Simulation summary

When Cd4S3Te in Amm2 (+3% biaxial strain in the (010) plane, other dimensions held) is calculated with PBE, the mean distance to the closest neighbouring atom is 2.651 Å, the smallest first-neighbour distance of sulfur is 2.593 Å and the maximum first-shell bond length around sulfur is 2.698 Å.

When Sn₂SiC in No. 8 is calculated with PBE, the E_f is 0.40 eV per atom.

We ran PBEsol on ordered PbGe₀.₅Sn₀.₅ in No. 160 and found that its E_f is 0.25 eV per atom.

When ordered In₀.₅Ga₀.₅N in No. 156 (biaxial ε∥ = -1%, (0001) plane) is calculated with PET-OMat-S (machine-learned potential), the lowest optical phonon frequency at Γ (imaginary shown as negative) is 106.8 cm-1.